When the Ag interstitial in 4H-carborundum (net magnetization 1 μB (q = +2), 0 μB (q = +1), metastable geometry for q = +1) is calculated with DD-r2SCAN (remark: such values missed their lab check), the E<sub>rel</sub> (q = +2, from the q = +1 geometry) is 0.30 eV, the Huang–Rhys factor S for relaxation in charge state +2 from the geometry of charge state +1 is 4.3, the accepting-mode phonon energy ħΩ for charge state +2, along the +2/+1 configuration coordinate is 60 meV, the E<sub>rel</sub> (q = +1, from the q = +2 geometry) is 0.32 eV, the Huang–Rhys factor S for relaxation in charge state +1 from the geometry of charge state +2 is 4.4 and the accepting-mode phonon energy ħΩ for charge state +1, along the +2/+1 configuration coordinate is 63 meV.

When polar orthorhombic (Pca21) HfO<sub>2</sub> with Cd on 6.25% of the cation sites and compensating vacancies on 3.12% of the O sites (zero stress, single Hf<sub>30</sub>Cd<sub>2</sub>O<sub>62</sub> SQS cell, homogeneous polarization switching with polar and spacer layers interchanged) is calculated with r²SCAN (remark: the same calculation in r2SCAN+rVV10 missed its lab check; real films switch at far lower fields), the intrinsic coercive field from the maximum slope of the switching path, forward is 14.1 MV/cm and the backward intrinsic coercive field (maximum-slope estimate from the switching path) is 8.4 MV/cm.

We ran r2SCAN-D4//ωB97X-D3(BJ) on the gas-phase dissociative ionization e⁻ + AlMe2(NH2) → AlMe(NH2) + CH3⁺ + 2 e⁻ (remark: not checked against measurements) and found that its thermochemical onset at 0 K is 13.44 eV.

We ran harmonic transition-state theory on optB88-vdW//rev-vdW-DF2 on the bond scission of adsorbed C<sub>2</sub>H<sub>5</sub> that gives CH<sub>3</sub>* and CH<sub>2</sub>* on the Si-terminated (111) surface of NiSi<sub>2</sub> (remark: the same calculation in rev-vdW-DF2 missed its lab check on barriers) and found that its log10(k<sub>f</sub>/s⁻¹) at 200 °C is -14.3, its log10(k<sub>f</sub>/s⁻¹) at 300 °C is -9.5, its log10(k<sub>f</sub>/s⁻¹) at 400 °C is -6.1 and its common logarithm of the rate constant of the back reaction in s⁻¹ per site, at 300 °C and unit coverages is -6.1.

When tetrakis(dimethylamido)hafnium adsorbed on a full inhibitor layer of ethanol (bound by EtOH + OH* → C2H5O* + H2O; 5.4 per nm²), less one molecule per cell, on a-Al<sub>2</sub>O<sub>3</sub> with a surface OH coverage of 7.2 per nm² (supercell area of 1.11 nm²) is calculated with HSE06-D3(BJ)//r2SCAN+rVV10 (remark: not checked against measurements; one patch of a glass that a learned potential made; the slab has a lower form), the E<sub>ads</sub> of the molecule (negative = bound) is -0.94 eV.

When one impact of a neutral 14.3 eV Xe atom on clean Pt(111) surface (θ<sub>i</sub> = 45° from the normal, impact parameters b<sub>1</sub> = 1.69 Å and b<sub>2</sub> = 0.41 Å (both top-layer Pt), T<sub>s</sub> = 0 K, depth = 0 at the topmost host atom, negative above) is calculated with r2SCAN molecular dynamics (remark: one trajectory, not a mean), the increase in potential energy at t = 1.3 fs is -0.07 eV, the increase in potential energy at t = 16.5 fs is -0.10 eV, the increase in potential energy at t = 30.6 fs is -0.11 eV, the increase in potential energy at t = 44.8 fs is -0.01 eV, the increase in potential energy at t = 59 fs is 0.67 eV and the increase in potential energy at t = 74.2 fs is 3.46 eV.

When a t-ZrO<sub>2</sub> (101) slab in vacuum (P42/nmc, 6 cation layers) (Miller indices referred to a 3.6 × 3.6 × 5.2 Å cell, clean surface) is calculated with r2SCAN+rVV10 (remark: not checked against measurements), the surface stress along the 7.19 Å cell edge (tensile positive) is 5.35 N/m, the surface stress σ<sub>s</sub> perpendicular to the 7.19 Å cell vector (negative if compressive) is 4.50 N/m and the shear surface stress along the 7.19 Å cell edge (absolute value) is 0.07 N/m.

When an In atom (bonded to 5 O; to 6 O without the defect; 3.52 Å from the defect) at interstitial H (charge -1; as H on metal; nearest metals Ga at 1.8 Å, In at 1.9 Å, Ga at 2.7 Å, Zn at 3.0 Å and In at 3.1 Å) in amorphous form of InGaZnO<sub>4</sub> is calculated with HSE06 on r2SCAN geometries (remark: such values missed their lab check, which had only other elements; a learned potential made the glass; usually not the lowest form at this charge), the ¹¹⁵In quadrupolar coupling constant C_Q is 307 MHz.